DFT results

r²SCAN ΔSCF on r²SCAN+rVV10 geometries gives an N atom (in C10H29N4Ta; bonded to H, 2 C and Ta; donating an H bond to O; one of 2 alike) of reacted Ta(NtBu)(NMe2)3 (turned into C10H29N4Ta (with H2 from the slab, on O)) on OH-terminated α-cristobalite SiO2(101) bearing 4.9 single Si–OH groups per square nanometer (adsorption density 0.61 nm⁻²) (remark: not checked against measurements; other products may be lower) a core-level N 1s binding-energy shift (relative to N bonded to 2 C and Ta in gaseous Ta(NtBu)(NMe2)3) of 2.32 eV, an initial-state part of the N 1s shift (relative to N bonded to 2 C and Ta in gaseous Ta(NtBu)(NMe2)3) of 2.46 eV and a final-state (screening) part of the N 1s shift (relative to N bonded to 2 C and Ta in gaseous Ta(NtBu)(NMe2)3) of -0.14 eV. r²SCAN ΔSCF gives Ge on Ga's site next to a vacancy of N in wurtzite GaN (P63mc) (charge 0, atom: N with 3 Ga at 1.93 to 1.96 Å and 1 Ge at 1.98 Å, 2.0 Å from the defect) (remark: such values missed their lab check) a ΔE_B(N 1s) relative to the perfect crystal of -0.16 eV, a N 1s BE shift due to initial-state effects, relative to the perfect lattice of 0.02 eV and a ΔE_B(N 1s) due to final-state effects (vs. the pristine host) of -0.18 eV. r²SCAN ΔSCF predicts that N on B's site in BN (F-43m) (charge +2, atom: N with 4 N at 1.52 Å, part of the defect) (remark: such values missed their lab check) has a ΔE_B(N 1s) relative to the perfect crystal of 8.11 eV, a N 1s BE shift due to initial-state effects, relative to the perfect lattice of 9.20 eV and a ΔE_B(N 1s) due to final-state effects (vs. the pristine host) of -1.09 eV. PBEsol ΔSCF on r²SCAN+rVV10 geometries predicts that an N atom (bonded to 2 H and N, and to Ru of the surface) of intact adsorbed N2H4 on Ru(0001), with a quarter layer of O in hcp hollows (2×2) (coverage 0.99 per nm²) (remark: not checked against measurements) has a N 1s CLS (reference: N bonded to 2 H and N in N2H4 gas, adsorbate-free surface WF added) of -0.27 eV. r²SCAN ΔSCF on r²SCAN+rVV10 geometries predicts that an N atom (in Cl3H3MoN2; bonded to H, N and Mo) of the adsorbed product of the step N-MoCl4* + N2H4 → N-MoCl3(NHNH2)* + HCl (earlier: MoCl5 binds at N-H and loses Cl as HCl) on β-Si3N4(0001) with 6.0 NH2 and 6.0 NH per nm² (coverage 0.67 per nm²) (remark: not checked against measurements; the product may have lower forms) has a N 1s binding energy shift relative to N bonded to 2 H and N in gas-phase N2H4 of -3.76 eV, a N 1s chemical shift in the initial-state approximation, referenced to nitrogen bonded to 2 H and one N in the free N2H4 molecule of -0.75 eV and a final-state contribution to the N 1s core-level shift relative to N bonded to 2 H and N in gas-phase N2H4 of -3.01 eV. r²SCAN ΔSCF on r²SCAN+rVV10 geometries gives an N atom (in C4H12N2Zr; bonded to 2 C and Zr; accepting an H bond from O; one of 2 alike) of the adsorbed product of the step O-H* + O-Zr(NMe2)3* → (O)2Zr(NMe2)2* + HNMe2 (earlier: Zr(NMe2)4 binds at O-H and loses NMe2 as HNMe2) on α-Al2O3 (0001) (hydroxylated, bridging OH: 15.3 nm⁻²) (adsorption density 0.73 nm⁻²) (remark: not checked against measurements; the product may have lower forms) a N 1s BE shift vs. N bonded to 2 C and Zr in TDMAZ vapor of -1.26 eV, an initial-state N 1s binding-energy shift vs. N bound to 2 C and Zr in Zr(NMe2)4(g) of -0.67 eV and a final-state (screening) part of the N 1s shift (relative to N bonded to 2 C and Zr in gaseous Zr(NMe2)4) of -0.59 eV. PBEsol ΔSCF on r²SCAN+rVV10 geometries gives an N atom (bonded to 2 C and Zr; accepting an H bond from O; one of 4 alike) of intact adsorbed Zr(NMe2)4 on Si(100)-(2×1), with one OH and one H on each dimer, and every OH on the same side of the row (coverage 0.85 per nm²) (remark: not checked against measurements; at best metastable, as a reacted form is lower) a N 1s BE shift vs. N bonded to 2 C and Zr in TDMAZ vapor of -0.80 eV. r²SCAN ΔSCF on r²SCAN+rVV10 geometries gives an N atom (bonded to N and 2 C, and to Cu of the surface) of intact adsorbed Me2NNH2 on bare Cu(111) (coverage 1.14 per nm²) (remark: not checked against measurements; the hole is probably overscreened in this small cell) a core-level N 1s binding-energy shift (relative to N bonded to N and 2 C in gaseous Me2NNH2, after adding the adsorbate-free surface's work function) of 0.40 eV and a final-state (screening) part of the N 1s shift (relative to N bonded to N and 2 C in gaseous Me2NNH2, after adding the adsorbate-free surface's work function) of -2.70 eV. HSE06 ΔSCF on r²SCAN+rVV10 geometries predicts that an N atom (bonded to H, C and N) of intact adsorbed 1,2,4-triazole on amorphous HfO2 bearing 6.7 OH groups per square nanometer (adsorption density 0.84 nm⁻²) (remark: not checked against measurements; one small patch, and a learned potential made the glass) has a core-level N 1s binding-energy shift (relative to N bonded to H, C and N in gaseous triazole) of -1.18 eV. HSE06 ΔSCF gives an N atom (bonded to 1 H at 1.02 Å and 3 Si at 1.82 to 1.88 Å; 5.2 Å into the amorphous Si3N4 from the interface) in a stack of Si3N4 on (111) silicon (remark: atoms' shifts narrowly missed their lab check; one small model of the interface) a N 1s XPS peak shift towards higher binding energy from the average position inside the amorphous Si3N4 of 2.08 eV. r²SCAN ΔSCF predicts that the Os(Al) defect in aluminum nitride (charge +1, atom: N with 3 Al at 1.91 Å and 1 Os at 1.96 Å, 2.0 Å from the defect) (remark: such values missed their lab check) has a ΔE_B(N 1s) relative to the perfect crystal of 1.08 eV, a N 1s BE shift due to initial-state effects, relative to the perfect lattice of 1.54 eV and a ΔE_B(N 1s) due to final-state effects (vs. the pristine host) of -0.46 eV. PBEsol ΔSCF on r²SCAN+rVV10 geometries gives an N atom (in C6H18HfN3; bonded to 2 C and Hf) of the adsorbed product of the step Hf(NMe2)4 → Hf(NMe2)3* + NMe2* on pristine TiN (100) facet (adsorption density 0.86 nm⁻²) (remark: not checked against measurements; the program warned about the relaxation's electronic state; the product may have lower forms; the hole is probably overscreened in this small cell) a N 1s core-level shift relative to N bonded to 2 C and Hf in gas-phase Hf(NMe2)4 (adsorbate-free surface's work function added) of -1.03 eV. HSE06 ΔSCF predicts that an N atom (bonded to 3 Si at 1.73 to 1.78 Å; 6.6 Å into the amorphous Si3N4 from the interface) in a stack of model 2 of the SiO2/Si3N4 interface (remark: atoms' shifts narrowly missed their lab check; one small model of the interface) has a N 1s XPS peak shift towards higher binding energy from the average position inside the amorphous Si3N4 of -0.28 eV. PBEsol ΔSCF on r²SCAN geometries gives the (N(i)–C(i)) defect complex in 4H-silicon carbide (P6_3mc) (4H polytype, charge +1, on the Si site with 4 C at 1.89 to 1.90 Å and the C site with 4 Si at 1.88 to 1.90 Å, atom: N with 1 C at 1.43 Å and 3 Si at 1.82 to 1.89 Å, part of the defect) (remark: such values missed their lab check) a ΔE_B(N 1s) relative to N_C (q = +1) of 0.12 eV. HSE06 ΔSCF on r²SCAN+rVV10 geometries predicts that an N atom (bonded to H and 2 Si, and to Zr of the surface; donating an H bond to O) of intact adsorbed SiMe3(NHSiMe3) on bare, unpassivated (-111) surface of the monoclinic polymorph of ZrO2 (adsorption density 0.75 nm⁻²) (remark: not checked against measurements; at best metastable, as a reacted form is lower) has a core-level N 1s binding-energy shift (relative to N bonded to H and 2 Si in gaseous SiMe3(NHSiMe3)) of 0.21 eV. r²SCAN ΔSCF on r²SCAN+rVV10 geometries predicts that an N atom (bonded to 2 C and Ta; one of 3 alike) of intact adsorbed Ta(NMe2)5 on pristine RuAl (110) facet (adsorption density 1.00 nm⁻²) (remark: not checked against measurements; at best metastable, as a reacted form is lower) has a core-level N 1s binding-energy shift (relative to N bonded to 2 C and Ta in gaseous Ta(NMe2)5, 1.45, 1.45 and 2.04 Å from its heavy neighbours, after adding the adsorbate-free surface's work function) of -0.20 eV, an initial-state part of the N 1s shift (relative to N bonded to 2 C and Ta in gaseous Ta(NMe2)5, 1.45, 1.45 and 2.04 Å from its heavy neighbours, after adding the adsorbate-free surface's work function) of 1.92 eV and a final-state (screening) part of the N 1s shift (relative to N bonded to 2 C and Ta in gaseous Ta(NMe2)5, 1.45, 1.45 and 2.04 Å from its heavy neighbours, after adding the adsorbate-free surface's work function) of -2.12 eV.